The initial uptake of tricarbonyl(trimethylenemethane)ruthenium after the inhibitor aniline (100 Pa; a full layer wherever it stays) on clean Ru(0001) vs. amorphous Ta2O5 with 4.7 OH/nm² (precursor partial pressure 10 Pa) was studied in transition-state theory on rev-vdW-DF2//r²SCAN+rVV10 (no better than guessing on published processes) (remark: this method missed its lab check on sticking probabilities; first steps on ideal surfaces, not a film's selectivity; one patch of a glass that a learned potential made; the slab has a lower form; this approach missed its lab check on selectivity; uptake on Ru(0001) may be too high; uptake on Ta2O5 may be too low), where its log10 of the uptake rate on Ru(0001) over that on Ta2O5 (150 °C) equals 31.2, its log10 of the uptake rate on Ru(0001) over that on Ta2O5 (250 °C) equals 26.2 and its log10 of the uptake rate on Ru(0001) over that on Ta2O5 (350 °C) equals 22.8.